DFT results

The (101) surface plane of AgLaF₄ (P4/mmm) (t_film = 6.6 Å) was studied in GGA-PBEsol, where its γ_surf equals 0.36 J/m^2.
The (10-10) surface of Rh2Ga2Ge (P-3m1) (3.6 Å film) was studied in r2SCAN+D3(BJ)-ATM, where its γ_surf equals 1.76 J/m^2.
The (111) surface plane of Zn₃Mo (Pm3̄m) (t_film = 11.0 Å) was studied in PET-OMat-S (machine-learned potential), where its γ_surf equals 1.66 J/m^2.
The (100) surface plane of Al₃PAs₂ (C2) (t_film = 11.9 Å) was studied in GGA-PBEsol, where its γ_surf equals 0.89 J/m^2.
Within r²SCAN, the (100) surface plane of Sn₃In₈ (C2/m) (t_film = 5.1 Å) is found to have a γ_surf of 0.35 J/m^2.
The (101̄0) surface plane of GaIrFe (P6̄2m) (t_film = 4.1 Å) was studied in PET-OMat-S (machine-learned potential), where its γ_surf equals 1.72 J/m^2.
Within MACE-MPA-0 (machine-learned potential), the (100) surface plane of PtV₇ (I4/mmm) (t_film = 10.5 Å) is found to have a γ_surf of 2.35 J/m^2.
Within HSE, the (010) surface plane of InAgMg₂Se₄ (Cm) (t_film = 6.4 Å) is found to have a γ_surf of 0.40 J/m^2.
Within PET-MAD-S 1.6 (machine-learned potential), the (100) surface plane of GaCuPt₄ (C2/m) (t_film = 5.5 Å) is found to have a γ_surf of 1.67 J/m^2.
The (010) surface plane of Fe₂P₂O₇ (C2/m) (t_film = 8.0 Å) was studied in r²SCAN, where its γ_surf equals 0.46 J/m^2.
The (100) surface plane of Zn₂Cd₃Se₂Te₃ (Imm2) (t_film = 8.7 Å) was studied in HISS (remark: doubtful: it includes the strain energy of another functional's geometry), where its γ_surf equals 0.26 J/m^2.
The (100) surface plane of Si₄CGe₃ (I4̄2m) (t_film = 13.1 Å) was studied in HSE (remark: doubtful: it includes the strain energy of another functional's geometry), where its γ_surf equals 1.52 J/m^2.
Within vdW-DF2, the (100) surface plane of ZnTa₈ (I4/mmm) (t_film = 9.6 Å) (remark: doubtful: it includes the strain energy of another functional's geometry) is found to have a γ_surf of 2.35 J/m^2.
Within HSE, the (100) surface plane of Al₂Ni₂Y (I4/mmm) (t_film = 8.1 Å) (remark: doubtful: it includes the strain energy of another functional's geometry) is found to have a γ_surf of 1.54 J/m^2.
Within PET-OMat-S (machine-learned potential), the (100) surface of HfMoO4 (Cmmm) (13.4 Å film) is found to have a γ_surf of 1.12 J/m^2.
Within r²SCAN, the (100) surface plane of Zn₅Ag₂Rh (I4/mmm) (t_film = 5.9 Å) is found to have a γ_surf of 1.25 J/m^2.
The (100) surface plane of PdRb₂P₂ (Cmcm) (t_film = 6.5 Å) was studied in r²SCAN, where its γ_surf equals 0.24 J/m^2.
The (101) surface of HfTi2Zn3 (P4/mmm) (12.0 Å film) was studied in HSE12 (remark: doubtful: it includes the strain energy of another functional's geometry), where its γ_surf equals 2.12 J/m^2.
Within PET-OMat-S (machine-learned potential), the (001) surface plane of Ti₂Zr₂C₃ (C2/m) (t_film = 5.3 Å) is found to have a γ_surf of 1.70 J/m^2.
The (111) surface of Ti6In2O (Fm-3m) (9.5 Å film) was studied in SevenNet-l3i5 (machine-learned potential), where its γ_surf equals 1.37 J/m^2.
The (110) surface plane of Au₄Y (C2/m) (t_film = 10.6 Å) was studied in HSE (remark: doubtful: it includes the strain energy of another functional's geometry), where its γ_surf equals 1.26 J/m^2.
Within GGA-PBEsol, the (001) surface plane of AgNi₄S₈ (F4̄3m) (t_film = 4.8 Å) is found to have a γ_surf of 0.36 J/m^2.
Within GGA-PBEsol, the (100) surface plane of AlPd₂ (Pnma) (t_film = 10.8 Å) is found to have a γ_surf of 1.89 J/m^2.
Within GGA-PBEsol, the (0001) surface plane of WNb₃ (R3̄m) (t_film = 4.6 Å) is found to have a γ_surf of 2.94 J/m^2.
Within HSE, the (10-10) surface of Rh2In2Sn (P-3m1) (3.8 Å film) (remark: doubtful: it includes the strain energy of another functional's geometry) is found to have a γ_surf of 1.40 J/m^2.
The (110) surface plane of Heusler SnPd₂Hf (Fm3̄m) (t_film = 11.5 Å) was studied in MACE-MPA-0 (machine-learned potential), where its γ_surf equals 1.07 J/m^2.
Within GGA-PBEsol, the (110) surface of Zr3TaSi2 (Fmm2) (6.8 Å film) is found to have a γ_surf of 2.43 J/m^2.
Within r²SCAN, the (001) surface plane of CaLiAs (Pnma) (t_film = 11.8 Å) is found to have a γ_surf of 0.88 J/m^2.
Within MS1, the (110) surface of Ti2ZnAl (P4/mmm) (7.9 Å film) (remark: doubtful: it includes the strain energy of another functional's geometry) is found to have a γ_surf of 1.84 J/m^2.
Within HISS, the (112̄0) surface plane of Zn₄RhIrSi₂ (P6̄m2) (t_film = 10.1 Å) (remark: doubtful: it includes the strain energy of another functional's geometry) is found to have a γ_surf of 1.68 J/m^2.
The (100) surface of DyNi2Si2 (I4/mmm) (5.9 Å film) was studied in PET-OMat-S (machine-learned potential), where its γ_surf equals 1.65 J/m^2.
Within GGA-PBEsol, the (110) surface of LiTl (Pm-3m) (12.1 Å film) (remark: doubtful) is found to have a γ_surf of 0.55 J/m^2.